[r²SCAN+rVV10] tetragonal (P42/nmc) Hf0.5Zr0.5O2 with Y on 6.25% of the cation sites and H on 3.12% of the anion sites, stress-free, one quasi-random Hf15Zr15Y2O62H2 cell: volume per cation site = 33.45 Å³
[r²SCAN+rVV10] layered hexagonal (held flat) AlN with Mg on 8.33% of the cation sites and Si on 8.33% of the cation sites, clamped to the wurtzite phase's (0001) plane at +3% biaxial strain, one quasi-random Al40Mg4Si4N48 cell: volume per cation site = 18.88 Å³, c/a ratio = 1.327, mean in-plane stress (positive if tensile) = -14.4 GPa
[r²SCAN+rVV10] wz-AlN:Zn,Ti with 16.7% Zn and 16.7% Ti as percentages of all cation sites, (0001) epitaxial film, -1% biaxial strain, alloy modeled by one Al₃₂Zn₈Ti₈N₄₈ SQS, polarization reversal of 48 formula units along the lowest path found without constraints: volume per cation site (at the transition state) = 21.76 Å³, c/a ratio (at the transition state) = 1.636, calculated band gap (at the transition state) = 1.2 eV
[r²SCAN+rVV10] anion-doped polar o-ZrO₂ with 1.56% of the anion sites occupied by C and 1.56% of the O sites vacant as charge compensation, zero stress, Zr₃₂CO₆₂ supercell, lowest-energy unconstrained polarization switching path found for 32 formula units: volume per cation site (at the transition state) = 33.96 Å³, calculated band gap (at the transition state) = 3.1 eV
[r²SCAN+rVV10] ZB Zn₀.₆₇Mg₀.₃₃O containing zirconium dopants on 2.08% of cation sites and compensating cation vacancies at a site fraction of 2.08%, σ = 0, single SQS configuration, Zn₃₀Mg₁₆ZrO₄₈: volume per cation site = 23.62 Å³
[r²SCAN+rVV10] nonpolar orthorhombic HfO₂ (space group Pbcn) with La substituting 6.25% of the cations, 1.56% of the O sites vacant for charge compensation and a further 1.56% of the O sites vacant without compensation, σ = 0, single SQS configuration, Hf₃₀La₂O₆₂: volume per cation site = 36.67 Å³
[r²SCAN+rVV10] zb-AlN:B,Gd with B on 8.33% and Gd on 8.33% of cation sites, σ = 0, single SQS configuration, Al₄₀B₄Gd₄N₄₈: volume per cation site = 21.08 Å³
[r²SCAN+rVV10] zinc and zirconium co-doped AlN, hexagonal BN-like polymorph with planarity enforced, 16.7% and 16.7% of cation sites respectively, lattice-matched in plane to wurtzite (0001), biaxially strained by +1%, one SQS supercell (Al₃₂Zn₈Zr₈N₄₈): volume per cation site = 20.99 Å³, c/a ratio = 1.408, mean in-plane stress (positive if tensile) = -18.0 GPa
[r²SCAN+rVV10] calcium and tin co-doped GaN, hexagonal BN-like polymorph with planarity enforced, 16.7% and 16.7% of cation sites respectively, σ = 0, single SQS configuration, Ga₃₂Ca₈Sn₈N₄₈: volume per cation site = 24.79 Å³, c/a ratio = 1.348
[r²SCAN+rVV10] antipolar orthorhombic (Pbca) ZrO2 with Ti on 12.5% of the cation sites, clamped to the polar phase's (111) plane at 0% biaxial strain, in its own lowest orientation, one quasi-random Zr28Ti4O64 cell: volume per cation site = 33.06 Å³, mean in-plane stress (positive if tensile) = 1.6 GPa
[r²SCAN+rVV10] wz-AlN:Mg,Hf with 8.33% Mg and 8.33% Hf as percentages of all cation sites, (0001)-oriented film at +3% epitaxial strain, biaxial, one Al₄₀Mg₄Hf₄N₄₈ special quasirandom structure, uniform switching through the hexagonal layered (h-BN-type) phase: volume per cation site (at the transition state) = 19.97 Å³, c/a ratio (at the transition state) = 1.324, calculated band gap (at the transition state) = 2.4 eV
[r²SCAN+rVV10] polar orthorhombic (Pca21) Hf0.5Zr0.5O2 with Ti on 12.5% of the cation sites, clamped to the polar phase's (001) plane at -2% biaxial strain, in its own lowest orientation, one quasi-random Hf14Zr14Ti4O64 cell: volume per cation site = 33.00 Å³, mean in-plane stress (positive if tensile) = 0.0 GPa
[r²SCAN+rVV10] ZrO₂ in the antipolar Pbca structure with a cation-site Ce doping level of 12.5%, epitaxially strained to the (111) plane of the polar phase at -2% biaxial strain, in its own lowest-energy orientation, single Zr₂₈Ce₄O₆₄ SQS: volume per cation site = 33.97 Å³, mean in-plane stress (positive if tensile) = -6.6 GPa
[r²SCAN+rVV10] wurtzite AlN with Ga on 16.7% of the cation sites and La on 16.7% of the cation sites, stress-free, one quasi-random Al32Ga8La8N48 cell, lowest unconstrained path found for polarization reversal in 48 formula units: volume per cation site (at the transition state) = 24.48 Å³, c/a ratio (at the transition state) = 1.620, calculated band gap (at the transition state) = 2.3 eV
[r²SCAN+rVV10] polar orthorhombic (Pca21) HfO₂ with Si on 3.12% of the cation sites and Sn on 3.12% of the cation sites, cell relaxed to zero stress, single Hf₃₀SiSnO₆₄ SQS, lowest-energy polarization inversion path found with no imposed uniformity, 32 f.u.: volume per cation site (at the transition state) = 33.19 Å³, calculated band gap (at the transition state) = 4.5 eV
[r²SCAN+rVV10] (Sc,W)-codoped Hf₀.₅Zr₀.₅O₂ in the non-polar Pbcn phase, with Sc on 12.5% and W on 6.25% of cation sites, σ = 0, single SQS configuration, Hf₁₃Zr₁₃Sc₄W₂O₆₄: volume per cation site = 36.40 Å³
[r²SCAN+rVV10] anion-doped polar o-ZrO₂ with 3.12% of the anion sites occupied by N and 1.56% of the O sites vacant as charge compensation, (111) film at -2% biaxial strain, Zr32O61N2 cell, lowest unconstrained path found for polarization reversal in 32 formula units: volume per cation site (at the transition state) = 33.47 Å³, calculated band gap (at the transition state) = 3.8 eV
[r²SCAN+rVV10] Pca2₁ ZrO₂ with 18.8% Tb on cation sites, compensated by vacancies on 4.69% of O sites, σ = 0, single SQS configuration, Zr₂₆Tb₆O₆₁ (remark: the polar phase is strongly distorted; a more distorted form of the stress-free polar phase is lower): volume per cation site = 34.87 Å³, mean polar displacement of the anions from their fluorite sites = 0.184 Å
[r²SCAN+rVV10] Pca2₁ Hf₀.₂₅Zr₀.₇₅O₂ with 6.25% Mg on cation sites, compensated by vacancies on 3.12% of O sites, cell relaxed to zero stress, single Zr₂₃Hf₇Mg₂O₆₂ SQS, lowest-energy polarization inversion path found with no imposed uniformity, 32 f.u.: volume per cation site (at the transition state) = 33.51 Å³, calculated band gap (at the transition state) = 4.4 eV
[r²SCAN+rVV10] Pca2₁ HfO₂ with 12.5% Tb on cation sites, compensated by vacancies on 3.12% of O sites, unstressed, one Hf₂₈Tb₄O₆₂ SQS, uniform polarization inversion, SA-type oxygen displacement across the cation planes, Pbcm structure on the path (remark: 4f levels left out): volume per cation site (at the transition state) = 33.45 Å³, calculated band gap (at the transition state) = 3.8 eV
[r²SCAN+rVV10] Pca2₁ Hf₀.₅Zr₀.₅O₂ with 6.25% Li on cation sites, compensated by vacancies on 4.69% of O sites, cell relaxed to zero stress, single Hf₁₅Zr₁₅Li₂O₆₁ SQS, lowest-energy polarization inversion path found with no imposed uniformity, 32 f.u. (remark: the polar phase is strongly distorted): volume per cation site (at the transition state) = 33.51 Å³, calculated band gap (at the transition state) = 4.4 eV
[r²SCAN+rVV10] (Y,V)-codoped HfO₂ in the non-polar Pbcn phase, with Y on 3.12% and V on 3.12% of cation sites, σ = 0, single SQS configuration, Hf₃₀YVO₆₄: volume per cation site = 36.34 Å³
[r²SCAN+rVV10] antipolar orthorhombic (Pbca) Hf0.5Zr0.5O2 with Sc on 12.5% of the cation sites and compensating vacancies on 3.12% of the O sites, clamped to the polar phase's (001) plane at +2% biaxial strain, in its own lowest orientation, one quasi-random Hf14Zr14Sc4O62 cell: volume per cation site = 33.91 Å³, mean in-plane stress (positive if tensile) = 5.9 GPa
[r²SCAN+rVV10] Pca2₁ Hf₀.₂₅Zr₀.₇₅O₂ with 3.12% Ba on cation sites, compensated by vacancies on 1.56% of O sites, zero stress, single Zr₂₄Hf₇BaO₆₃ SQS cell, homogeneous polarization switching with polar and spacer layers interchanged: volume per cation site (at the transition state) = 34.23 Å³, calculated band gap (at the transition state) = 4.3 eV